r2SCAN predicts that Ca2Pb2Te3S (space group I4/mmm) has a V/N of 31.9 Å^3/atom.

r²SCAN+SOC gives the (001) surface of RbSrCl3 (space group Pnma) (11.4 Å film) an electron affinity χ of 1.72 eV.

HSE06 predicts that a substitutional iridium impurity at the platinum site (Ir(Pt)) in Ca2PtSi (space group R3m, No. 160) (1 out of 7) has a substitutional energy of 0.71 eV.

PBEsol gives the (100) surface of Ga5As4Sb (space group I-4m2) (8.1 Å film) a computed band gap Eg of 0.68 eV.

HSE06 predicts that the (001) surface of IrSbAs (space group P21/c) (14.7 Å film) has a work function of 4.74 eV.

WC predicts that Al substituting for Li in LiNi2P2 (space group I4/mmm) (1 in 5) (remark: doubtful: it includes the strain energy of another functional's geometry) has a substitutional energy of 1.37 eV.

MACE-MPA-0 (machine-learned potential) predicts that the (001) surface of Ti5NbIr6 (space group Immm) (12.2 Å film) has a surface energy σ of 2.44 J/m^2.

HSE06 gives NaLiMnBr4 (space group I-4) a directionally averaged hole effective mass (harmonic mean) of 1.675 m₀, a modulus of rigidity (Hill average) of 2.88 GPa, a polycrystalline Young's modulus (Hill) of 7.72 GPa, a C11 of 11.17 GPa, a C12 of 6.19 GPa and a C13 of 7.28 GPa.

r²SCAN+rVV10 gives C3Ta4Zr (space group P6_3/mmc, No. 194) an electronic density of states near the Fermi level (within about 0.4 eV) of 0.459 states/eV per atom.

r2SCAN gives a substitutional antimony impurity at the copper site (Sb(Cu)) in CuO2Sr (space group Cmcm, No. 63) (1 out of 8) (remark: doubtful) a substitutional energy of 0.14 eV.

r2SCAN gives La2Cr4Si3GeC2 (space group I4mm) (remark: doubtful: it includes the strain energy of another functional's geometry) a mixing enthalpy with respect to P4/mmm LaCr2Si2C and P4/mmm LaCr2Ge2C of 2.337 meV atom⁻¹.

vdW-DF-cx gives Co4TaZr (space group F-43m, No. 216) an electronic density of states near the Fermi level (within about 0.4 eV) of 1.441 states/eV per atom, a spin polarization near the Fermi level of -2.00 % and a maximum local spin moment of 0.049 Bohr magnetons.

r2SCAN predicts that Ca3O17STe3Zr3 (space group P1, No. 1) has a computed largest energy gap near the Fermi level of 2.319 eV and a computed energy separation between the highest filled and lowest empty states of 2.319 eV.

r2SCAN gives Hg2S6SeTeZn6 (space group Pm, No. 6) (remark: doubtful: it includes the strain energy of another functional's geometry) a mixing enthalpy with respect to R3m HgZn3S3Te and R3m HgZn3S3Se of 0.622 meV atom⁻¹.

PBEsol gives neutral hydrogen in an interstitial position (H(i)) in CuHfPd (space group P4/nmm, No. 129) (calculated in a cell of 24 atoms) an electronic density of states near the Fermi level (within about 0.4 eV) of 0.310 states/eV per atom.

PBEsol predicts that InO3Rh perovskite (001) (slab thickness = 7.9 Å) has an ionization energy of 5.04 eV.